According to r²SCAN, MgRhB [P6222] has a partial DOS of Rh 4d states at EF per eV and Rh atom of 0.26 and a partial DOS of B 2p states at EF per eV and B atom of 0.24.
At the r²SCAN level, Ni4Pt [I4/m] shows a partial DOS of Ni 3d states at EF per eV and Ni atom of 1.18 and a partial DOS of Pt 5d states at EF per eV and Pt atom of 0.43.
According to r2SCAN+rVV10, K2ScPaSe4 [P2/m] has a partial DOS of Sc 3d states at EF per eV and Sc atom of 0.84, a partial DOS of Pa 6d states at EF per eV and Pa atom of 0.40, a partial DOS of Pa 5f states at EF per eV and Pa atom of 1.44 and a partial DOS of Se 4p states at EF per eV and Se atom of 0.040.
According to r²SCAN, LaMgAg4Al2 [R-3m] has a partial DOS of La 5d states at EF per eV and La atom of 1.34, a partial DOS of La 4f states at EF per eV and La atom of 0.085, a partial DOS of Ag 4d states at EF per eV and Ag atom of 0.071 and a partial DOS of Al 3p states at EF per eV and Al atom of 0.71.
At the r²SCAN level, Pd2CuSn [Pmmn] shows a partial DOS of Pd 4d states at EF per eV and Pd atom of 0.31, a partial DOS of Cu 3d states at EF per eV and Cu atom of 0.11, a partial DOS of Sn 5s states at EF per eV and Sn atom of 0.075 and a partial DOS of Sn 5p states at EF per eV and Sn atom of 0.52.
According to r²SCAN, TiPtAl [P63/mmc] has a partial DOS of Ti 3d states at EF per eV and Ti atom of 0.89, a partial DOS of Pt 5d states at EF per eV and Pt atom of 0.19 and a partial DOS of Al 3p states at EF per eV and Al atom of 0.23.
According to r²SCAN, BaSrPtAg [F-43m] has a partial DOS of Ba 5d states at EF per eV and Ba atom of 0.93, a partial DOS of Sr 4d states at EF per eV and Sr atom of 0.50, a partial DOS of Pt 5d states at EF per eV and Pt atom of 0.14 and a partial DOS of Ag 4d states at EF per eV and Ag atom of 0.023.
According to r²SCAN, La6FeGe2 [P-62m] has a partial DOS of La 5d states at EF per eV and La atom of 0.75, a partial DOS of La 4f states at EF per eV and La atom of 0.099, a partial DOS of Fe 3d states at EF per eV and Fe atom of 0.52, a partial DOS of Ge 4s states at EF per eV and Ge atom of 0.012 and a partial DOS of Ge 4p states at EF per eV and Ge atom of 0.16.
According to r²SCAN, Zr8NiCu3 [P4/mmm] has a partial DOS of Zr 4d states at EF per eV and Zr atom of 0.51, a partial DOS of Ni 3d states at EF per eV and Ni atom of 0.59 and a partial DOS of Cu 3d states at EF per eV and Cu atom of 0.078.
According to r²SCAN, TiNb4Mo3 [Pmmm] has a partial DOS of Ti 3d states at EF per eV and Ti atom of 1.69, a partial DOS of Nb 4d states at EF per eV and Nb atom of 0.75 and a partial DOS of Mo 4d states at EF per eV and Mo atom of 0.60.
According to r²SCAN, La3PdGa3Ge2 [P-62m] has a partial DOS of La 5d states at EF per eV and La atom of 0.60, a partial DOS of La 4f states at EF per eV and La atom of 0.064, a partial DOS of Pd 4d states at EF per eV and Pd atom of 0.25, a partial DOS of Ga 4s states at EF per eV and Ga atom of 0.049, a partial DOS of Ga 4p states at EF per eV and Ga atom of 0.24 and a partial DOS of Ge 4s states at EF per eV and Ge atom of 0.026.
At the r²SCAN level, Sc4Rh2CuGa [R-3m] shows a partial DOS of Sc 3d states at EF per eV and Sc atom of 0.52, a partial DOS of Rh 4d states at EF per eV and Rh atom of 0.35, a partial DOS of Cu 3d states at EF per eV and Cu atom of 0.12, a partial DOS of Ga 4s states at EF per eV and Ga atom of 0.038 and a partial DOS of Ga 4p states at EF per eV and Ga atom of 0.40.